Calculated properties

With r²SCAN+rVV10 shifted to the HSE06 gap, we obtain for CdCs2Te2 in Ibam an index of refraction for a-polarized light (589 nm) of 2.30, an index of refraction for b-polarized light (589 nm) of 2.32 and a refractive index at 589 nm for light polarized along c of 2.43.
With HSE, we obtain for VHfCe2N5 in Cmc2_1 a largest absolute integrated magnetization in any Ce atomic sphere of 0.88 Bohr magnetons and a largest absolute integrated magnetization in any V atomic sphere of 0.21 Bohr magnetons.